DFT results

According to r2SCAN+rVV10, K3Au3Sb2 (space group R-3m, No. 166) has a mass per unit volume of 6.71 g/cm³ and a cohesion energy of 2.98 eV per atom.

At the r2SCAN meta-GGA level, Ac2Ir2In (space group C2/c) shows a ΔEf of -0.70 eV per atom.

According to r2SCAN meta-GGA, ScMnBe (space group P4122, No. 91) has a maximum local moment m_max of 3.36 Bohr magnetons, a saturation magnetisation μ_0M_s of 0.00 T, an absolute spin polarisation at the Fermi level of 0.0 % and an E(lowest non-FM order) − E(FM) of -205.5 meV per magnetic atom.

At the HSE06 hybrid DFT level, TlSb2AsTe2 (space group P-3m1, No. 164) shows a HSE06 band gap of 0.00 eV.

At the r2SCAN meta-GGA level, SrCa4Mg4In (space group P4/m, No. 83) shows an atomic volume of 31.7 Å3/atom.

At the r2SCAN+U level, beta-NiO(OH) (space group C2/m, No. 12) shows a computed Eg^dir of 0.80 eV.

According to r2SCAN meta-GGA, Ba3GeWO8 (space group R3m, No. 160) has an atomic volume of 16.5 Å3/atom.

At the DFT (PBE) level, Ag2SrZrO4 (space group C2/m, No. 12) shows a mass per unit volume of 5.55 g/cm³, a decomposition energy (negative if stable) of 61 meV/atom and a cohesion energy of 5.20 eV per atom.